Computed values

Compound & Case & Functional & Remark & Result \\
\hline
freestanding (201)-oriented antipolar Pbca Hf0.5Zr0.5O2 thin film with a thickness of 12 cation layers & indices based on a 10.0 × 5.2 × 5.1 Å unit cell, layered Hf/Zr ordering, bare surfaces & r²SCAN+rVV10 & not checked against measurements; the k-mesh can miss a band edge & ionisation energy I (mean of top and bottom faces) 6.11 eV; electron affinity E_vac − EC (avg. of both sides) 1.95 eV; calculated band gap Eg (counting any surface states) 4.16 eV \\
substrate-free cubic CeO2 film (Fm-3m fluorite phase, (100) orientation, 4 cation layers) & uncovered surfaces & one-shot HSE06 on r²SCAN+rVV10 orbitals and geometries & not checked against measurements; the k-mesh can miss a band edge & ionisation energy I (mean of top and bottom faces) 7.70 eV \\
m-Hf0.5Zr0.5O2 (-111) slab in vacuum (P21/c, 6 cation layers) & Hf and Zr in alternate planes, with 2 H2O taken up on each face, doped with 2 Gd for Hf and 1 O vacancy per 44 Å² cell, dopants in the middle layers & one-shot HSE06 on r²SCAN+rVV10 orbitals and geometries & not checked against measurements; sensitive to the arrangement of H; the k-mesh can miss a band edge; 4f levels left out & surface ionization energy, face with the higher undoped-film vacuum level 7.38 eV; ionization energy of the face with the lower pre-doping vacuum level 6.87 eV; electron affinity at the face with the higher pre-doping vacuum level 2.37 eV; electron affinity on the side that had the lower vacuum level in the undoped film 1.87 eV; calculated band gap Eg (counting any surface states) 5.00 eV \\
a free-standing (01-11) film of 6 cation layers cut from hexagonal (P-3m1) La2O3 & indexed on a 3.9 × 3.9 × 6.1 Å cell, 2×1 cell, with 1 × (O replaced by 2 Cl) on each face per 55 Å² cell & one-shot HSE06 on r²SCAN+rVV10 orbitals and geometries & not checked against measurements; the k-mesh can miss a band edge & ionisation energy I (mean of top and bottom faces) 8.04 eV; electron affinity E_vac − EC (avg. of both sides) 2.61 eV; calculated band gap Eg (counting any surface states) 5.43 eV \\
freestanding anatase (I41/amd) TiO2 (100) slab with 8 cation layers & double-sided adsorption, 4 NH3 per side per (2×1) cell of 72 Å² & r²SCAN+rVV10 & not checked against measurements; sensitive to the arrangement of H; the k-mesh can miss a band edge & ionisation energy I (mean of top and bottom faces) 4.89 eV; electron affinity E_vac − EC (avg. of both sides) 2.17 eV; calculated band gap Eg (counting any surface states) 2.72 eV \\
polar o-phase (Pca21) HfO2 (100) film with 6 layers of metal ions and vacuum on both sides & polar axis c, 1×2 cell, bare, doped with 1 Nb for Hf and 1 N for O per 51 Å² cell, dopants in the middle layers & one-shot HSE06 on r²SCAN+rVV10 orbitals and geometries & not checked against measurements; the doped film is only metastable; the k-mesh can miss a band edge & IP (surface with the higher vacuum level) 8.44 eV; ionization potential (IP) at the face with the lower vacuum level 8.34 eV; electron affinity (EA) at the higher-vacuum-level face 3.79 eV; EA (lower-vacuum-level face) 3.68 eV; calculated band gap Eg (counting any surface states) 4.66 eV \\
a free-standing (0001) film of 7 cation layers cut from wurtzite (P63mc) GaN & 2×2 cell, with 3 × (OH⁻ added on the positive face and H⁺ added on the negative face), doped with 1 Y for Ga per 35 Å² cell, dopants in the middle layers & one-shot HSE06 on r²SCAN+rVV10 orbitals and geometries & not checked against measurements; sensitive to the arrangement of H; the k-mesh can miss a band edge & ionisation energy EI on the P+ side 5.72 eV; E_vac − E_VBM at the negative polar surface 4.87 eV; EA (positive polar face) 2.64 eV; E_vac − E_CBM at the negative polar face 1.79 eV; calculated band gap Eg (counting any surface states) 3.08 eV \\
substrate-free cubic CeO2 film (Fm-3m fluorite phase, (111) orientation, 6 cation layers) & bare 1×2 supercell of 102 Å² with 1 Hf substituting for Ce, dopants at mid-film & one-shot HSE06 on r²SCAN+rVV10 orbitals and geometries & not checked against measurements; the k-mesh can miss a band edge & ionisation energy I (mean of top and bottom faces) 7.14 eV \\
freestanding (001)-oriented antipolar Pbca ZrO2 thin film with a thickness of 6 cation layers & indexed to lattice parameters 10.1, 5.3 and 5.1 Å, clean slab, each 53 Å² surface cell containing 1 O vacancy and 2 Y on second-cation-layer Zr sites & r²SCAN+rVV10 & not checked against measurements; the k-mesh can miss a band edge & ionisation energy at the face closer to the dopants 7.80 eV; ionization energy (IE) on the side opposite the dopants 6.70 eV; electron affinity (E_vac − EC), near-dopant face 4.21 eV; electron affinity (EA) at the face farther from the dopants 3.12 eV; calculated band gap Eg (counting any surface states) 3.59 eV \\
freestanding rutile-type TiO2 (P42/mnm) nanosheet with (110) faces and a thickness of 6 cation layers & 2×1 cell, bare, 2 La on Ti sites and 1 O vacancy per 38 Å² cell, dopants in the middle layers & r²SCAN+rVV10 & not checked against measurements; the k-mesh can miss a band edge & IP (surface with the higher vacuum level) 7.89 eV; ionization potential (IP) at the face with the lower vacuum level 7.36 eV; electron affinity (EA) at the higher-vacuum-level face 5.72 eV; EA (lower-vacuum-level face) 5.19 eV; calculated band gap Eg (counting any surface states) 2.17 eV \\
m-ZrO2 (-111) slab in vacuum (P21/c, 6 cation layers) & unpassivated, 1 Ta_Zr and 1 N_O per 44 Å² cell, sited in the outermost cation layer & one-shot HSE06 on r²SCAN+rVV10 orbitals and geometries & not checked against measurements; the k-mesh can miss a band edge & ionisation energy at the face closer to the dopants 7.39 eV; ionization energy (IE) on the side opposite the dopants 7.59 eV; electron affinity (E_vac − EC), near-dopant face 2.37 eV; electron affinity (EA) at the face farther from the dopants 2.57 eV; calculated band gap Eg (counting any surface states) 5.02 eV \\
m-Hf0.5Zr0.5O2 (-111) slab in vacuum (P21/c, 6 cation layers) & Hf and Zr in alternate planes, bare, doped with 1 Ce for Hf per 44 Å² cell, dopants in the middle layers & one-shot HSE06 on r²SCAN+rVV10 orbitals and geometries & not checked against measurements; the k-mesh can miss a band edge & IP (surface with the higher vacuum level) 7.57 eV; ionization potential (IP) at the face with the lower vacuum level 7.47 eV; electron affinity (EA) at the higher-vacuum-level face 3.11 eV; EA (lower-vacuum-level face) 3.01 eV; calculated band gap Eg (counting any surface states) 4.47 eV \\
unsupported (010) thin film of polar orthorhombic HfO2 (space group Pmn21) with a thickness of 6 metal-atom layers & indexing cell 3.4 Å × 5.1 Å × 3.8 Å, H2O uptake of 1 per 26 Å² per side & one-shot HSE06 on r²SCAN+rVV10 orbitals and geometries & not checked against measurements; sensitive to the arrangement of H; the k-mesh can miss a band edge & ionisation energy I (mean of top and bottom faces) 7.54 eV; electron affinity E_vac − EC (avg. of both sides) 1.50 eV; calculated band gap Eg (counting any surface states) 6.03 eV \\
freestanding (001)-oriented antipolar Pbca Hf0.5Zr0.5O2 thin film with a thickness of 6 cation layers & indexed on a 10.0 × 5.2 × 5.1 Å cell, Hf and Zr in alternate planes, bare, doped with 1 La for Hf and 1 interstitial H per 53 Å² cell, dopants in the second cation layer & one-shot HSE06 on r²SCAN+rVV10 orbitals and geometries & not checked against measurements; the k-mesh can miss a band edge & ionisation energy at the face closer to the dopants 7.80 eV; ionization energy (IE) on the side opposite the dopants 7.85 eV; electron affinity (E_vac − EC), near-dopant face 2.67 eV; electron affinity (EA) at the face farther from the dopants 2.72 eV; calculated band gap Eg (counting any surface states) 5.13 eV \\
freestanding rutile-type SnO2 (P42/mnm) nanosheet with (110) faces and a thickness of 4 cation layers & 2×1 cell, 1 × (O → 2 Cl) on each face, 43 Å² cell & one-shot HSE06 on r²SCAN+rVV10 orbitals and geometries & this method missed its lab check; the k-mesh can miss a band edge & IP (bulk VBM, average of both sides) 9.54 eV \\
m-Hf0.5Zr0.5O2 (-111) slab in vacuum (P21/c, 6 cation layers) & Hf/Zr alternating planes, bare surfaces, 2 Lu_Hf and 1 V_O per 44 Å² cell, dopants in the central layers & one-shot HSE06 on r²SCAN+rVV10 orbitals and geometries & not checked against measurements; the k-mesh can miss a band edge; 4f levels left out & IP (surface with the higher vacuum level) 7.59 eV; ionization potential (IP) at the face with the lower vacuum level 7.55 eV; electron affinity (EA) at the higher-vacuum-level face 2.70 eV; EA (lower-vacuum-level face) 2.66 eV; calculated band gap Eg (counting any surface states) 4.89 eV \\